[RPBE//r²SCAN+rVV10] silanol-terminated SiO2(101) in the α-cristobalite structure, αOH = 4.9 OH/nm² (single silanols only), reaction O-Hf(NEt2)3* + H2O + H2O → O-Hf(NEt2)2(OH)* + HNEt2 + H2O (co-reactant's ligand exchange; following O-H* + Hf(NEt2)4 → O-Hf(NEt2)3* + HNEt2; the grafted Hf is bonded to one O and one OH of the surface), 1.63 nm² surface cell (remark: not checked against measurements): coadsorption energy of the two molecules prior to reaction (negative when bound) = -0.63 eV, energy of reaction from isolated reactants to isolated products, at the best site identified = -1.46 eV